First-principles data

Task: estimate the HSE06-D3(BJ)//r2SCAN+rVV10 with a ωB97M-V cluster correction result for the etch step (*N)2(*NH)TiF + HF(g) + H2O(g) → (*N)2TiF2···*NH2 + H2O(g) (HF adding across the Ti-N back bond (to *NH), with H2O as the proton's relay; Ti in place of the reacting Si atom) on β-Si3N4(0001) with 6.0 NH2 and 6.0 NH per nm² (1.50 nm² cell) (remark: not checked against measurements).
Answer: simultaneous adsorption energy of both reactant molecules (below zero when bound) -1.39 eV

Q: What does r2SCAN+rVV10 give for the etch step (*O)2SiF2 + HF(g) + NH3(g) → (*O)SiF3 + *OH + NH3(g) (HF breaking the Si-O back bond, with NH3 as the proton's relay; once the site has reacted with 1 HF) on α-quartz SiO2(10-10) with 7.6 vicinal silanols per nm² (1.31 nm² cell) (remark: not checked against measurements; a proton is already shared or passed in the adsorbed state)?
A: The simultaneous adsorption energy of both reactant molecules (below zero when bound) is -1.79 eV.